{"compound": "Cd2 S1 Se1", "space_group": "P3m1", "method": "HSE03", "calculated smallest direct gap [eV]": 1.572}